compound, symmetry, functional, result
LuScRu2, Fm-3m, PBEsol with the coupling to phonons, electronic specific heat coefficient γ 11.25 mJ/(mol K²)
CaSc2S4, No. 11, r2SCAN meta-GGA, net spin moment 0.00 μ_B/atom